{"formula": "geikielite (magnesium titanate)", "xc": "a symmetry test for piezoelectricity", "maximum piezoelectric energy-harvesting FOM (e31,f)²/(ε_0ε_r) [GPa]": 0.0, "dh [pC/N]": 0.0, "maximum shear-mode piezoelectric charge coefficient [pC/N]": 0.0, "max. thickness-shear k² [%]": 0.0}
{"formula": "SnCs2S3", "sg": "Cmcm", "xc": "a symmetry test for piezoelectricity", "maximum piezoelectric energy-harvesting FOM (e31,f)²/(ε_0ε_r) [GPa]": 0.0, "dh [pC/N]": 0.0, "maximum shear-mode piezoelectric charge coefficient [pC/N]": 0.0, "max. thickness-shear k² [%]": 0.0}